DFT results

Compound  Space group  Method  Remark  net magnetic moment μ [μ_B/atom]
ordered Mg0.75Zn0.25BeTe2  #1  r2SCAN+rVV10  -  0.0
AlFe2RuScZr  #36  r2SCAN meta-GGA  -  0.0
Li4S5Zn3  #115  r2SCAN meta-GGA  -  0.0
F36KNa11Rh6  #143  r2SCANh  the magnetic order is undecided  0.0